NaLi3Be2Te2S2 (Cm); optB88-vdW (remark: doubtful: it includes the strain energy of another functional's geometry); excess enthalpy over a mechanical mixture of Cm NaLi₃Be₂S₄ and Cm NaLi₃Be₂Te₄ 19.64 meV per atom